First-principles data

The neutral point defect Co_Ga (12-fold site) in Co₂Ga₄Zr₃ (space group P-6) (27-atom host supercell) was studied in r2SCAN+rVV10 (remark: doubtful: the cells may be in different spin or electronic states, so their differences needn't come from the stated change), where its density of electronic states g(E) within roughly 0.4 eV on either side of the Fermi level equals 0.473 states/eV per atom.
Within BLYP, a neutral Ti-on-Mn antisite in TiMnCo4 (space group F-43m) (24-atom cell) (remark: doubtful) is found to have a density of electronic states g(E) within roughly 0.4 eV on either side of the Fermi level of 1.247 states/eV per atom, a spin polarization ratio near the Fermi energy of -34.30 %, a cell spin magnetic moment of 23.97 Bohr magnetons and a largest local magnetic moment (spin contribution) of 3.259 Bohr magnetons.
Within r2SCAN, Ba8Pt2Pd3 (space group C2/m) is found to have a density of electronic states g(E) within roughly 0.4 eV on either side of the Fermi level of 0.519 states/eV per atom.
C₆Hf₂NbTa₅ (space group Cm) (dopants close together) was studied in r2SCAN, where its density of electronic states g(E) within roughly 0.4 eV on either side of the Fermi level equals 0.390 states/eV per atom and its pair interaction energy E_int (negative values indicate attraction) equals 0.079 eV.
Within HISS, the point defect Si_Ge in GaGe₃Te₄Y₈ (space group R-3m) (1 of 6 replaced) is found to have a density of electronic states g(E) within roughly 0.4 eV on either side of the Fermi level of 0.285 states/eV per atom.
Within HISS, the point defect Ga_Au (site 4 of 5) in AgAu₁₂Pt₃ (space group P4/mmm) (1 of 24 replaced) is found to have a density of electronic states g(E) within roughly 0.4 eV on either side of the Fermi level of 0.210 states/eV per atom.
Within HISS, the neutral point defect V_Ag (site 4 of 4) in Ag₄Al₇ (space group P1) (33-atom host supercell) is found to have a density of electronic states g(E) within roughly 0.4 eV on either side of the Fermi level of 0.275 states/eV per atom.
Within r2SCAN, α-titanium (space group P6₃/mmc) is found to have a density of electronic states g(E) within roughly 0.4 eV on either side of the Fermi level of 1.163 states/eV per atom.
The point defect Bi_S (next to 1 Co and 3 Ni) in CoFeNi₄S₈ (space group I-4m2) (1 of 16 replaced) was studied in LDA, where its density of electronic states g(E) within roughly 0.4 eV on either side of the Fermi level equals 0.574 states/eV per atom.
The point defect Pt_Ru in RhRu₃ (space group P6₃/mmc) (1 of 18 replaced) was studied in HSE06, where its density of electronic states g(E) within roughly 0.4 eV on either side of the Fermi level equals 0.716 states/eV per atom.
Fe₃Pt₅ (space group P2/m) was studied in LDA, where its density of electronic states g(E) within roughly 0.4 eV on either side of the Fermi level equals 0.923 states/eV per atom and its largest local magnetic moment (spin contribution) equals 3.045 Bohr magnetons.
The point defect Pb_Ag (site 3 of 4) in Ag₂Pt₃ (space group P1) (1 of 12 replaced) was studied in MS-B86bl, where its density of electronic states g(E) within roughly 0.4 eV on either side of the Fermi level equals 0.776 states/eV per atom.